Computed values

r²SCAN, of the electrons alone, at long wavelengths predicts that CuZn2AlTe4 (#121) has a birefringence of 0.006 and a refractive index of 2.868.
r²SCAN+rVV10 gives Sc4Te4Se (#12) a shear modulus of 38 GPa and a Young's modulus of 92 GPa.